Calculated properties

r2SCAN run on Tm2Fe17C3 [R-3m] finished: Tm local moment (4f moments not included) = -0.11 μB, C local moment (4f moments not included) = -0.13 μB
r2SCAN+U run on Sm2Co(SO4)2(TeO3)2 [P-1] finished: Co local moment (4f moments not included) = 2.62 μB
r2SCAN run on TmFe2Si2 [I4/mmm] finished: Fe local moment (4f moments not included) = 2.56 μB, Si local moment (4f moments not included) = -0.06 μB